Simulation summary

Pb8SeSTe6 (P-1) by LDA → transverse acoustic velocity vT in polycrystalline form 1.897 km/s, Debye temperature derived from elastic moduli 200.9 K
monoclinic ZnMgSr4Sb3As (Cm, monoclinic) by MACE-MPA-0+D3(BJ) (machine-learned potential) → transverse acoustic velocity vT in polycrystalline form 1.987 km/s, Debye temperature derived from elastic moduli 211.0 K
Hf2Fe2Ir4CoNi3Ga4 (Fmm2) by MACE-MPA-0 (machine-learned potential) → transverse acoustic velocity vT in polycrystalline form 2.201 km/s, Debye temperature derived from elastic moduli 305.1 K
monoclinic PdNiK4Te4 (C2/m, monoclinic) by PBEsol → transverse acoustic velocity vT in polycrystalline form 1.504 km/s, Debye temperature derived from elastic moduli 159.5 K
tetragonal In2ScLu5O (I4mm, tetragonal) by MACE-MPA-0 (machine-learned potential) → transverse acoustic velocity vT in polycrystalline form 1.968 km/s, Debye temperature derived from elastic moduli 228.3 K
monoclinic Co8C3N (C2/m, monoclinic) by PET-OMat-S (machine-learned potential) → transverse acoustic velocity vT in polycrystalline form 3.557 km/s, Debye temperature derived from elastic moduli 567.1 K
monoclinic Al6Fe6CuMn3 (C2, monoclinic) by MACE-MPA-0 (machine-learned potential) → transverse acoustic velocity vT in polycrystalline form 3.181 km/s, Debye temperature derived from elastic moduli 461.9 K
triclinic NiCu5Pt4Ir4 (P1, triclinic) by PET-OMat-S (machine-learned potential) → transverse acoustic velocity vT in polycrystalline form 2.225 km/s, Debye temperature derived from elastic moduli 309.8 K
triclinic ScSeS (P-1, triclinic) by PBEsol → transverse acoustic velocity vT in polycrystalline form 2.834 km/s, Debye temperature derived from elastic moduli 343.2 K
monoclinic VBa2Se3S (P21, monoclinic) by PET-OMat-S (machine-learned potential) → transverse acoustic velocity vT in polycrystalline form 1.666 km/s, Debye temperature derived from elastic moduli 176.2 K
monoclinic Ag10AuPt (Cm, monoclinic) by EAM (force field) → transverse acoustic velocity vT in polycrystalline form 1.673 km/s, Debye temperature derived from elastic moduli 219.0 K
In5GaP2Sb4 (Cm) by PET-MAD-S 1.6 (machine-learned potential) → transverse acoustic velocity vT in polycrystalline form 2.111 km/s, Debye temperature derived from elastic moduli 224.2 K